Calculated properties

BaIn2 [#74] (-0.75% isotropic strain within the (001) plane) was studied in WC, where its volume equals 31.3 Å³ per atom.